Simulation summary

Sc2SiO7C (space group P-1)
functional: HSE06
calculated direct band gap: 5.96 eV
calculated electronic band gap E_g with SOC included: 5.81 eV

Er2DyCs3Te6 (space group C2/m)
functional: r²SCAN+rVV10
formation energy per atom: -1.65 eV per atom